Calculated properties

Crystal	Space group	System	Method	Remark	Result
NiSe (nickel(II) selenide)	P42/mnm, #136	-	PBEsol+DMFT	-	maximum long-time d-shell magnetic moment in the paramagnetic phase 0.120 Bohr magnetons; largest instantaneous d-shell moment m_inst 1.078 Bohr magnetons; mass enhancement factor 1.418
NiCoMo2	I4/mmm, #139	-	PBEsol+DMFT	-	maximum long-time d-shell magnetic moment in the paramagnetic phase 0.487 Bohr magnetons; largest instantaneous d-shell moment m_inst 1.760 Bohr magnetons; mass enhancement factor 1.629
RuIr5	P4/mmm	(110) surface, 5.7 Å film	PBEsol+DMFT	-	maximum long-time d-shell magnetic moment in the paramagnetic phase 0.195 Bohr magnetons; largest instantaneous d-shell moment m_inst 1.639 Bohr magnetons; mass enhancement factor 1.047
Pb3NiSr	I4mm, #107	-	PBEsol+DMFT	-	maximum long-time d-shell magnetic moment in the paramagnetic phase 0.039 Bohr magnetons; largest instantaneous d-shell moment m_inst 0.942 Bohr magnetons; mass enhancement factor 1.098
Nb3Si2	P4/mbm	-	PBEsol+DMFT	-	maximum long-time d-shell magnetic moment in the paramagnetic phase 0.131 Bohr magnetons; largest instantaneous d-shell moment m_inst 1.731 Bohr magnetons
PtCo2Rh	P4/mmm, #123	-	PBEsol+DMFT	-	maximum long-time d-shell magnetic moment in the paramagnetic phase 1.160 Bohr magnetons; largest instantaneous d-shell moment m_inst 1.787 Bohr magnetons
MnHfO4	P2/c, #13	(010) surface plane, 5.1 Å film	PBEsol+DMFT	not the ground state	maximum long-time d-shell magnetic moment in the paramagnetic phase 2.892 Bohr magnetons; largest instantaneous d-shell moment m_inst 3.100 Bohr magnetons
MoCoSr2O6	I4/m, #87	-	PBEsol+DMFT	not the ground state	maximum long-time d-shell magnetic moment in the paramagnetic phase 2.806 Bohr magnetons; largest instantaneous d-shell moment m_inst 2.852 Bohr magnetons